Simulation summary

When Zr₂AgAl (P4/mmm) (uniaxial strain ∥ [110]: +1.5%) is calculated with EAM (force field), the lowest zone-center optical phonon frequency (negative if imaginary) is 77.28 cm^-1.